First-principles data

aqueous [Cd(C10H12N2O8)(H2O)]²⁻, distorted pentagonal bipyramidal, singlet, ligand bound by 2 amine N and 4 carboxyl O; ligand, in any protonation state: ethylenediaminetetraacetate; ωB97M-V/SMD//B3LYP-D4 with no outer waters; lowest Wiberg bond order from Cd to the ligand's carboxyl O 0.09; highest Wiberg bond order from Cd to the ligand's carboxyl O 0.11; Wiberg bond order from Cd to the ligand's amine N 0.09; Wiberg bond order from Cd to water 0.08